Computed values

We ran PET-MAD-S 1.6 (machine-learned potential) on Mg2Pd3Sb in P-3m1 (biaxially strained by +2.4% in the (0001) plane, cell otherwise fixed) and found that its lowest optical phonon at the zone centre (negative if imaginary) is 55.71 cm⁻¹.
When Zr3Co in Cmcm (applied [010]–[001] shear of +1.5%) is calculated with DFT-r2SCAN, the lowest optical phonon at the zone centre (negative if imaginary) is 66.92 cm⁻¹.
When PbRe2O6 in P-31m is calculated with SevenNet-l3i5 (machine-learned potential), the lowest optical phonon at the zone centre (negative if imaginary) is 43.02 cm⁻¹.
When In4NP2As in Pm is calculated with GFN1-xTB (tight binding), the lowest optical phonon at the zone centre (negative if imaginary) is 27.97 cm⁻¹.
We ran PET-OMAD-S (machine-learned potential) on KYS2 in R-3m (under biaxial strain of +2% in the (11-20) plane) and found that its lowest optical phonon at the zone centre (negative if imaginary) is 90.09 cm⁻¹.
When Ga3PSb2 in P3m1 (applied [0001]–[11-20] shear of +4.5%) is calculated with DFT-PBEsol, the lowest optical phonon at the zone centre (negative if imaginary) is 39.36 cm⁻¹.
We ran DFT-PBEsol on CsCuS in Cmcm (+2.4% strain applied along the [010] axis) and found that its lowest optical phonon at the zone centre (negative if imaginary) is 35.07 cm⁻¹, its mean electronic relative permittivity is 4.391 and its long-wavelength refractive index (mean over directions) is 2.095.
When omega-phase titanium (+1.5% [0001] uniaxial strain, lateral dimensions fixed) is calculated with DFT (LDA), the lowest optical phonon at the zone centre (negative if imaginary) is 123.6 cm⁻¹.
We ran DFT-PBEsol on Li2BaSbP in I4mm and found that its lowest optical phonon at the zone centre (negative if imaginary) is 67.86 cm⁻¹.
When AlGa2PSb2 in I-4m2 is calculated with SevenNet-l3i5 (machine-learned potential), the lowest optical phonon at the zone centre (negative if imaginary) is 68.49 cm⁻¹.
We ran PET-OMAD-S (machine-learned potential) on Zr3Zn in Pm-3n and found that its lowest optical phonon at the zone centre (negative if imaginary) is 93.73 cm⁻¹.
We ran DFT-r2SCAN on potassium phosphide (K3P) in P6_3/mmc and found that its lowest optical phonon at the zone centre (negative if imaginary) is 61.74 cm⁻¹.